Calculated properties

Formula; Case; Theory; Remark; Result
polar orthorhombic (Pca21) ZrO2 with Ge on 3.12% of the cation sites and Ce on 3.12% of the cation sites; zero stress, one Zr30GeCeO64 special quasirandom structure (SQS); HSE06; not checked against measurements; "unit-cell edge length a 5.290 Å; cell length b 5.059 Å; c lattice parameter 5.089 Å"
wurtzite-type GaN with beryllium substituted on 16.7% and germanium on 16.7% of the cation sites; zero stress, one Ga32Be8Ge8N48 special quasirandom structure (SQS); r²SCAN; not checked against measurements; "unit-cell edge length a 3.120 Å; c lattice parameter 5.080 Å"
zinc blende ZnO doped with Ce on 4.17% of cation sites, charge-compensated by cation vacancies on 4.17% of cation sites; zero stress, one Zn44Ce2O48 special quasirandom structure (SQS); r2SCAN+rVV10; not checked against measurements; unit-cell edge length a 4.541 Å
ZnO:Be (25 cat%), layered hexagonal structure with the layers fixed flat; -1% biaxial strain relative to the wurtzite phase's (0001) plane, one Zn36Be12O48 SQS cell; r²SCAN; not checked against measurements; "unit-cell edge length a 3.067 Å; c lattice parameter 5.264 Å"
ZnS:Ca (25 cat%), layered hexagonal structure with the layers fixed flat; zero stress, one Zn36Ca12S48 special quasirandom structure (SQS); PBEsol; not checked against measurements; "unit-cell edge length a 4.140 Å; c lattice parameter 5.605 Å"
zinc blende ZnO with Na on 4.17% of the cation sites and Al on 4.17% of the cation sites; stress-free, one quasi-random Zn44Na2Al2O48 cell; r2SCAN+rVV10; not checked against measurements; unit-cell edge length a 4.544 Å
BaTiO3 (perovskite, 8 f.u.) with 1 Sc-for-Ti and 1 Nb-for-Ti substitutions; lowest-energy config. found, stress = 0, SG Cm, pseudocubic a ≤ b ≤ c; LDA; not checked against measurements; "unit-cell edge length a 3.969 Å; unit-cell dimension b 3.969 Å; unit cell parameter c 4.005 Å; V/Z 63.09 Å^3; average M–X–M angle between connected octahedra 174.6 deg; maximum deviation of the cell angles from 90° 0.1 deg"
polar orthorhombic (Pca21) Hf0.75Zr0.25O2 with Mg on 3.12% of the cation sites and compensating vacancies on 1.56% of the O sites; stress-free, one quasi-random Hf23Zr8MgO63 cell; r2SCAN+rVV10; not checked against measurements; "unit-cell edge length a 5.232 Å; cell length b 5.026 Å; c lattice parameter 5.064 Å"